First-principles data

formula & space group & system & functional & remark & result \\
\hline
CsSrBr$_{3}$ & #62 & - & DFT (PBE) & doubtful & hole effective mass (harmonic mean over directions) 4.667 mₑ \\
Na$_{3}$Li$_{3}$CdBr$_{8}$ & #12 & -1.5% (100) biaxial strain & DFT (PBEsol) & doubtful & hole effective mass (harmonic mean over directions) 1.506 mₑ \\
MgZnSe$_{2}$ & #156 & - & DFT (PBEsol) & - & hole effective mass (harmonic mean over directions) 0.338 mₑ; Voigt–Reuss–Hill shear modulus 19.23 GPa; Young's modulus E in the Hill approximation 51.69 GPa; elastic constant C$_{11}$ 82.38 GPa; elastic constant C$_{12}$ 43.38 GPa \\
Mo$_{2}$SSe$_{3}$ & #187 & -0.75% (0001) biaxial strain & MS2 & - & hole effective mass (harmonic mean over directions) 1.214 mₑ \\